First-principles data

Compound  System  Theory  Remark  Peak cross-section of the O K-edge absorption (1st of 2 peaks) [Mb]  Peak cross-section of the O K-edge absorption (2nd of 2 peaks) [Mb]
low-density a-InGaZnO₄ (ρ = 5.24 g/cm³)  O atom (neighbours Ga at 1.83 Å (which has 4 O), Zn at 1.93 Å (4 O), Zn at 1.95 Å (4 O)), quenched sample no. 8, free of defects, convolved with a 1 eV broadening function, energies calibrated on the observed peak of ZnO  r2SCAN with a full core hole  not checked against measurements; a learned potential made the glass  1.23  0.49